r2SCAN predicts that TiWSi2C4 [P3m1] (P3m1 ordering, 30% unlike pairs) has an energy per atom referenced to the P3m1-ordered phase with 20% unlike pairs of 40.86 meV/atom.
PBEsol+SOC gives VTiHf4 [Amm2] a DOS within ~0.2 eV of EF of 1.485 states/eV per atom, a max. atomic spin moment ms of 1.578 μB and a maximum absolute site-resolved orbital moment m_orb of 0.130 μB.
r2SCAN+D3(BJ) predicts that TaLuS4 [P2/m] has an avg. NN distance at the Lu site (6 neighbors) of 2.630 angstrom.
rev-vdW-DF2 predicts that 1T-TiSe2 [P-3m1] (+1.5% uniaxial strain along [1-100], other dimensions held) has a DOS within ~0.2 eV of EF of 0.336 states/eV per atom, a ⟨vF⟩ of 3.555 10⁵ m/s, a strain-induced change in total energy of 1.386 meV/atom and a tension-positive uniaxial stress of 1.634 GPa.
PET-OMat-S (machine-learned potential) predicts that PbMgBa [P4/nmm] has a Hill shear modulus of 16.87 GPa, a Hill-averaged Young's modulus of 41.37 GPa, an elastic stiffness c11 of 56.16 GPa, an elastic stiffness c12 of 6.43 GPa, an elastic stiffness c13 of 16.07 GPa and an elastic stiffness c33 of 38.06 GPa.
r2SCAN predicts that Ca2Pd3AgSn4 [P-4m2] (on the lattice of Ca2Pd3AgGa4) (remark: doubtful: the k-mesh, or the interpolation on it, may be too coarse) has a DOS within ~0.2 eV of EF of 0.397 states/eV per atom.
LAK predicts that In5NAs4 [I4/mmm] has a DOS within ~0.2 eV of EF of 0.400 states/eV per atom.
HSE06 gives Ni3Sb2 [Ibam] (biaxially strained by -1% in the (001) plane) a DOS within ~0.2 eV of EF of 0.336 states/eV per atom, a strain-induced change in total energy of 1.925 meV/atom and an average in-plane stress (tensile positive) of -2.113 GPa.